Computed values

- clean c-TaN(100) substrate, distorted, after NF3 adsorption, coverage 0.65 per nm², reacted: split into N (on Ta) and 3 × F (on Ta), 3 F-N bonds opened: rev-vdW-DF2 (remark: the thin slab distorts; the surface is metastable, as it has a lower form) shortest bond from adsorbate N to surface Ta 1.84 Å
- SiMe2(NMe2)2 adsorbed on bare Ta(110), coverage 0.81 per nm², intact: vdW-DF2 (remark: at best metastable, as a reacted form is lower in r2SCAN+rVV10) shortest bond from adsorbate N to surface Ta 2.62 Å